Crystal & Symmetry & Functional & Shear modulus (Hill average) [GPa] & Young's modulus (Hill average) [GPa] & Elastic constant C11 [GPa] & Elastic constant C12 [GPa] & Elastic constant C13 [GPa] & Elastic constant C33 [GPa] \\
\hline
BiSbS$_{3}$ & R3m, no. 160 & SevenNet-l3i5+D3(BJ) (machine-learned potential) & 20.35 & 52.59 & 82.76 & 33.35 & 30.06 & 45.94 \\